Computed values

Q: What does transition-state theory on r2SCAN+rVV10 give for the reaction [C2H4S2]H* + HfCl4 → [C2H4S2]HfCl3* + HCl at a full inhibitor layer of 1,2-ethanedithiol (bound by ethanedithiol + NH2* → C2H5S2* + NH3; 3.4 per nm²), less one molecule per cell, on a-Si3N4 with 4.3 NH2/nm² and 4.3 NH/nm² (1.16 nm² cell, gas at 10 Pa) (remark: not checked against measurements; its edge-sharing tetrahedra may be unusually reactive; one patch of a glass that a learned potential made; the reference layer relaxed to a lower form; the slab has a lower form; with estimated vibrations)?
A: The Arrhenius activation energy of desorption of the gaseous product (250 °C) is 0.53 eV, the log10 of the prefactor of desorption of the gaseous product in s⁻¹ (250 °C) is 15.8 and the log10 of the rate constant of desorption of the gaseous product in s⁻¹ (250 °C) is 10.7.

Q: What does transition-state theory on rev-vdW-DF2//r2SCAN+rVV10 give for the reaction [C2H5O]* + HfCl4 → Cl* + [C2H5O]HfCl3 at a full inhibitor layer of ethanol (bound by EtOH + OH* → C2H5O* + H2O; 5.9 per nm²), less one molecule per cell, on non-crystalline HfO2 with 6.7 surface OH groups per square nanometer (1.19 nm² cell, gas at 10 Pa) (remark: not checked against measurements; in the adsorbed product the ligand only bridges to the surface; one patch of a glass that a learned potential made; the separated products may be too high; with estimated vibrations)?
A: The Arrhenius activation energy of desorption of the gaseous product (250 °C) is 0.74 eV and the log10 of the rate constant of desorption of the gaseous product in s⁻¹ (250 °C) is 12.9.

Q: What does transition-state theory on r2SCAN+rVV10 give for the reaction O-H* + Ru(EtCp)2 → O-Ru(EtCp)* + EtCpH (Ru(EtCp)2 = bis(ethylcyclopentadienyl)ruthenium) at a full inhibitor layer of benzoic acid (bound by PhCOOH + OH* → C7H5O2* + H2O; 0.7 per nm²) on methyl-functionalized amorphous SiO2 (model of SiOCH) with 2.8 Si-CH3/nm² and 1.4 OH/nm² (1.45 nm² cell, gas at 10 Pa) (remark: not checked against measurements; one patch of a glass that a learned potential made; the separated products may be too high; the slab may have a lower form; with estimated vibrations)?
A: The Arrhenius activation energy of desorption of the gaseous product (250 °C) is 1.30 eV, the log10 of the prefactor of desorption of the gaseous product in s⁻¹ (250 °C) is 19.2 and the log10 of the rate constant of desorption of the gaseous product in s⁻¹ (250 °C) is 6.7.

Task: estimate the transition-state theory on rev-vdW-DF2//r2SCAN+rVV10 result for the reaction O-H* + SiPh(OMe)3 → O-SiPh(OMe)2* + MeOH (SiPh(OMe)3 = trimethoxy(phenyl)silane) on non-crystalline Al2O3 with 7.2 surface OH groups per square nanometer (2.22 nm² cell, gas at 10 Pa) (remark: not checked against measurements; one patch of a glass that a learned potential made; the slab has a lower form; with estimated vibrations).
Answer: Arrhenius activation energy of desorption of the gaseous product (250 °C) 0.68 eV and log10 of the rate constant of desorption of the gaseous product in s⁻¹ (250 °C) 10.1